DFT results

With r2SCAN on HSE06 geometries, we obtain for a nearest-neighbor H_i–v_Al pair in theta-alumina (charge -1, spin 1/2, on the Al site with 4 O at a mean 1.77 Å, about Cs symmetry, nucleus: O with 2 Al at 1.89 to 1.90 Å, with the most spin) a ¹⁷O quadrupole coupling constant of -14.6 MHz and a ∫(ρ↑ − ρ↓) dV over the atom's Voronoi cell of 0.852 electrons.
With r2SCAN on HSE06 geometries, we obtain for Os on Zr's site in monoclinic ZrO2 (P21/c) (charge +3, spin 1/2, about C1 symmetry, nucleus: O with 1 Os at 1.96 Å and 2 Zr at 2.16 to 2.17 Å, 1.96 Å from the atom with the most spin) a ¹⁷O quadrupole coupling constant of -6.50 MHz and a ∫(ρ↑ − ρ↓) dV over the atom's Voronoi cell of 0.023 electrons.
Calculations on Sr on Hf's site next to a vacancy of O in HfO2 (Pca21) (charge +1, spin 1/2, on the O site with 3 Hf at a mean 2.10 Å, about C1 symmetry, nucleus: O with 3 Hf at 2.12 to 2.16 Å and 1 Sr at 2.72 Å, 2.66 Å from the atom with the most spin) with r2SCAN on HSE06 geometries (remark: this charge is never the stable one; the electron may be partly the host's own; the sign means little, as η is near 1) yield a ¹⁷O quadrupole coupling constant of 1.67 MHz.
Calculations on a nearest-neighbor Ti_Hf–P_Si pair in hafnon (hafnium silicate) (charge 0, spin 1/2, about C2v symmetry, nucleus: O with 1 Si at 1.63 Å, 1 Ti at 2.09 Å and 1 Hf at 2.21 Å, 2.09 Å from the atom with the most spin, mean of 2 alike) with PBEsol on HSE06 geometries (remark: the sign means little, as η is near 1) yield a ¹⁷O quadrupole coupling constant of -2.50 MHz.
With r2SCAN on HSE06 geometries, we obtain for a nearest-neighbor N_O–As_Ge pair in rutile germanium dioxide (P42/mnm, No. 136) (charge +1, spin 1/2, about Cs symmetry, nucleus: O with 1 As at 1.85 Å and 2 Ge at 1.94 Å, 2.43 Å from the atom with the most spin) a ¹⁷O quadrupole coupling constant of 8.29 MHz and a ∫(ρ↑ − ρ↓) dV over the atom's Voronoi cell of 0.002 electrons.
Calculations on Co_Hf in ordered Hf0.5Zr0.5O2 (Pc, No. 7) (polar orthorhombic phase, Hf and Zr in alternate (001) planes, charge 0, spin 5/2, about C1 symmetry, nucleus: O with 1 Co at 2.00 Å, 1 Hf at 2.35 Å and 1 Zr at 2.37 Å, 2.0 Å from the atom with the most spin) with r2SCAN on HSE06 geometries (remark: a lower, rearranged state exists) yield a ¹⁷O quadrupole coupling constant of -9.79 MHz and a ∫(ρ↑ − ρ↓) dV over the atom's Voronoi cell of 0.822 electrons.
Calculations on In on Sn's site next to N on O's site in rutile SnO2 (P42/mnm) (charge +3, spin 1/2, about C1 symmetry, nucleus: O with 1 N at 1.34 Å and 2 Sn at 2.16 to 2.35 Å, 1.34 Å from the atom with the most spin) with r2SCAN on HSE06 geometries yield a ¹⁷O quadrupole coupling constant of -11.2 MHz and a ∫(ρ↑ − ρ↓) dV over the atom's Voronoi cell of 0.204 electrons.
Calculations on a nearest-neighbor S_O–C_Si pair in alpha-quartz silica (P3221, No. 154) (charge +1, spin 1/2, about C1 symmetry, nucleus: O with 2 Si at 1.61 Å, 3.15 Å from the atom with the most spin) with r2SCAN on HSE06 geometries yield a ¹⁷O quadrupole coupling constant of -5.15 MHz and a ∫(ρ↑ − ρ↓) dV over the atom's Voronoi cell of 0.010 electrons.
Calculations on a nearest-neighbor N_O–La_Zr pair in ZrSiO4 (zirconium silicate) (I41/amd, No. 141) (charge 0, spin 1, about Cs symmetry, nucleus: O with 1 Si at 1.60 Å and 2 Zr at 2.14 to 2.27 Å, 2.69 Å from the atom with the most spin, mean of 2 alike) with DFT-HSE06 (remark: the ground state is unsure; the sign means little, as η is near 1) yield a ¹⁷O quadrupole coupling constant of 2.44 MHz and an electric field gradient asymmetry parameter of 0.96.